Calculated properties

According to DFT (PBEsol), a sheet of As (+1% uniaxial strain in its plane, at right angles to a shortest lattice vector) has a lattice parameter a of 3.714 Å, a lattice parameter b of 4.409 Å, an average nearest-neighbor distance of 2.455 Å, a geometric thickness (center to center of the outermost atoms) of 2.398 Å, a shortest As nearest-neighbour distance of 2.455 Å and a distance from As to its farthest first-shell neighbor of 2.504 Å.
At the SCAN level, VTiSi₂ [Pmmm, no. 47] shows a formation energy per atom of -0.4 eV atom⁻¹.